DFT results

With r²SCAN, we obtain for orthorhombic barium orthogermanate (Ama2) a ΔH$_{f}$ of -2.65 eV/atom.
Calculations on RbCdBiBr3Cl3 (P1) with SOGGA yield a ΔH$_{f}$ of -1.21 eV/atom.